First-principles data

Q: What does HSE06 give for Ga2 Si2 Sr1 (P-3m1)?
A: The calculated band-gap energy is 0.0 eV.

Q: What does HSE06 give for a (110)-oriented surface of Hg1 In6 Te4 (P-1) (4.0 Å thick)?
A: The calculated band-gap energy is 0.9 eV.

Task: estimate the SG4 result for Sc4CS3 (Cmmm).
Answer: calculated band-gap energy 0.0 eV

Task: estimate the HSE06 result for the (010) surface of BaYCuSe3 (P21/m) (6.1 Å film).
Answer: calculated band-gap energy 1.9 eV

Q: What does MS-PBEl give for CuPS (Pnma)?
A: The calculated band-gap energy is 0.0 eV.

Task: estimate the HSE06 result for a (100)-oriented surface of Au1 Pd8 (I4/mmm) (8.3 Å thick).
Answer: calculated band-gap energy 0.0 eV

Task: estimate the vdW-DF2 result for ZnMoO4 (C2/c).
Answer: calculated band-gap energy 2.7 eV
Experimentally, ZnMoO4 (wolframite, P2/c) has a band gap of 3.22 eV.

Q: What does r2SCAN give for Mo9 Nb2 Ta1 (Immm)?
A: The calculated band-gap energy is 0.0 eV.

Q: What does DD-r2SCANH give for Ba3 O5 Si1 (P-43m)?
A: The calculated band-gap energy is 5.7 eV.

Task: estimate the r2SCAN result for the (11-20) surface of WMoCrC3 (P3m1) (7.1 Å film).
Answer: calculated band-gap energy 0.0 eV

Task: estimate the LDA result for the (11-20) surface of KZnP (P63/mmc) (10.1 Å film).
Answer: calculated band-gap energy 1.2 eV

Task: estimate the MS1 result for a (010)-oriented surface of Ag1 Bi2 Cl1 Se3 (P21/m) (10.2 Å thick).
Answer: calculated band-gap energy 1.2 eV

Q: What does HSE12s give for a (11-20)-oriented surface of Na1 Rh1 S2 (P-3m1) (9.0 Å thick)?
A: The calculated band-gap energy is 1.2 eV.

Task: estimate the HSE06 result for Al3 Y4 Zn3 (Amm2).
Answer: calculated band-gap energy 0.0 eV

Q: What does HISS give for the (010) surface of Al5P3As2 (Cm) (5.9 Å film)?
A: The calculated band-gap energy is 1.3 eV.

Q: What does HSE06 give for a (11-20) film of C1 Mo2 (approximately 10 Å thick, with W on the outermost Mo sites)?
A: The calculated band-gap energy is 0.0 eV.

Task: estimate the HSE03 result for Co2 Ni2 Pt1 (I4/mmm).
Answer: calculated band-gap energy 0.0 eV

Task: estimate the HSE06 result for a (010)-oriented surface of Cu1 In1 Se3 Sr1 (P21/m) (6.1 Å thick).
Answer: calculated band-gap energy 1.8 eV

Q: What does HSE06 give for a (010)-oriented surface of Ga2 La1 Sr1 (P21/m) (10.8 Å thick)?
A: The calculated band-gap energy is 0.0 eV.

Task: estimate the WC result for a (100)-oriented surface of Ga1 In3 N6 Sc2 (C2/m) (4.8 Å thick).
Answer: calculated band-gap energy 0.0 eV

Q: What does sX-LDA give for the (11-20) surface of ZnAl4As4Se (R3m) (8.0 Å film)?
A: The calculated band-gap energy is 1.7 eV.

Task: estimate the GW (G0W0 from PBEsol) result for F6 Tl2 Zr1 (P-3m1).
Answer: calculated band-gap energy 7.5 eV

Q: What does optPBE-vdW give for the (110) surface of NbPd3Zn2 (P4/mmm) (8.0 Å film)?
A: The calculated band-gap energy is 0.0 eV.

Task: estimate the HSE06 result for a (11-20)-oriented surface of Cl6 Cs1 I1 (R-3m) (15.0 Å thick).
Answer: calculated band-gap energy 3.1 eV